formula	space group	case	functional	remark	result	experiment
Au3Cu	Pmmm	(110) facet, film thickness 6.1 Å	EAM (force field)	-	surface energy 1.30 J/m2	-
In2Ga3PSb4	Cm	V_{Sb}× defect (next to 3 Ga and 1 In), vs. pure elements, 30 atoms/cell	PET-OMat-S+D3(BJ) (machine-learned potential)	-	formation energy 1.88 eV	-
Hf2ZrSiC4	P3m1	B_{Si} defect, 1 out of 4	DFT-PBEsol	-	substitution energy 2.14 eV	-
LiCaSn	P-6m2	-	DFT-HSE06	-	calculated band gap 0.00 eV	-
ZrPtSSe3	-	In_{Zr} defect in a sheet, 1 out of 6	BLYP	doubtful: it includes the strain energy of another functional's geometry	substitution energy 3.79 eV	-
K4MnCl6	Im-3m	S_{Cl} defect, 1 out of 18	SevenNet-0+D3(BJ) (machine-learned potential)	-	substitution energy 2.13 eV	-
Ga3Al3P5Sb	Cm	-	DFT (LDA)	-	calculated widest gap near the Fermi level 0.688 eV; calculated gap between filled and empty levels 0.688 eV	-
TiCo2Pt	P4/mmm	-	DFT-HSE06	doubtful: a missing or small moment may come from starting with too little spin, or none	formation energy -0.25 eV/atom	-
Cu2CoTi3S8	R-3m	Br_{S} defect (next to 1 Cu and 3 Ti), 1 out of 16	r2SCAN+rVV10	-	density of states within about 0.4 eV of the Fermi level 0.331 states/eV per atom; spin polarisation near the Fermi level -16.13 %; net spin moment of the cell 1.49 μB; largest spin moment on one atom 1.951 μB	-
NaLa2TlSe2S2	P2/m	-	PET-OMat-S (machine-learned potential)	-	volume 29.9 Å³/atom	-
Si5GeSn4	I-4m2	-	GW (G0W0@r2SCAN)	-	calculated widest gap near the Fermi level 0.707 eV; calculated gap between filled and empty levels 0.707 eV	-
La5Ga2	Ibam	(010) facet, film thickness 15.0 Å	DFT-r2SCAN	-	density of states within about 0.2 eV of the Fermi level 1.209 states/eV per atom	-
CaZnAsCl	R-3m	sheet, 1 layer	HSE06+D3	-	mean electron effective mass 0.11 m_e	-
Co3PdNi6	P21/m	(010) facet, film thickness 3.5 Å	HISS	-	density of states within about 0.2 eV of the Fermi level 0.209 states/eV per atom; spin polarisation near the Fermi level 6.05 %; largest spin moment on one atom 2.246 μB	-
Nb2VAu	P4/mmm	Ta_{Nb} defect, dopant: Ta, 25%	WC	-	density of states within about 0.4 eV of the Fermi level 0.948 states/eV per atom	-
AgCu4	P4/nmm	(100) surface, 10.8 Å film	EAM (force field)	-	surface energy 1.29 J/m2	-
SrAg5	F-43m	-	DFT-PBEsol	-	density of states within about 0.4 eV of the Fermi level 0.426 states/eV per atom	-
Zr3RhNi2Ga3	P-62m	(10-10) surface, 17.9 Å film	DFT-HSE06	doubtful: it includes the strain energy of another functional's geometry	surface energy 2.30 J/m2	-
CsCo2S2	I4/mmm	(100) facet, film thickness 7.4 Å	PBEsol+DMFT	-	largest lasting moment of a d shell in the paramagnet 0.542 μB; largest instantaneous moment of a d shell 1.516 μB; mass enhancement of the quasiparticles 1.619	-
Y6MoSb2	P-62m	-	PET-MAD-S 1.6 (machine-learned potential)	-	formation energy -0.67 eV/atom	-
Mg2CoWO6	R3	Li_{Mg} defect (site 1 of 2), 1 out of 8	r2SCAN+rVV10	-	net spin moment of the cell 13 μB	-
Li2TeCl6	P-31m	-	SevenNet-0+D3(BJ) (machine-learned potential)	-	volume 23.0 Å³/atom	-
Na2TlAs	P21/m	Pb_{Na} defect (next to 4 As, 5 Na and 3 Tl), 1 out of 24	DFT (LDA)	doubtful: it includes the strain energy of another functional's geometry	substitution energy 1.08 eV	-
Nb2SC MAX phase	P63/mmc	N_{i}× defect, vs. pure elements, 32 atoms/cell	DFT-PBEsol	-	formation energy 2.26 eV	-
BaCaAu2Sb2	P-3m1	V_{Au}× defect, vs. pure elements, 24 atoms/cell	DFT-HSE06	doubtful: it includes the strain energy of another functional's geometry	formation energy 0.77 eV	-
Ca2La3Ir2	C2/m	(110) facet, film thickness 11.2 Å	vdW-DF2	doubtful: it includes the strain energy of another functional's geometry	surface energy 0.94 J/m2	-
Zr2FePd	P4/mmm	(110) surface, 4.5 Å film	DFT-PBEsol	-	surface energy 1.56 J/m2	-
Pt4Ag5	I4/mmm	-	DFT-r2SCAN	-	density of states within about 0.4 eV of the Fermi level 0.628 states/eV per atom	-
perovskite YTiO3	Pnma	Pt substituting for Ti, 1 in 8	DFT-HSE06	-	calculated widest gap near the Fermi level 0.632 eV	undoped YTiO3 (orthorhombic perovskite, Pnma): band gap 1.0 eV (Mott gap)
RbKZn2P2	P-3m1	(11-20) facet, film thickness 6.1 Å	DFT-PBEsol	-	surface energy 0.57 J/m2	-
Ag2Au2AsP3O8	Pm	-	rev-vdW-DF2	-	energy of mixing from AgAuP2O4 and AgAuAs2O4 in the Pm structure 15.56 meV/atom	-
Ca3Zn4	Immm	(010) facet, film thickness 4.4 Å	DFT-r2SCAN	-	mean distance to the nearest neighbour 2.735 Å; distance between the film's outermost nuclei 2.491 Å; shortest distance between two atoms 2.473 Å	-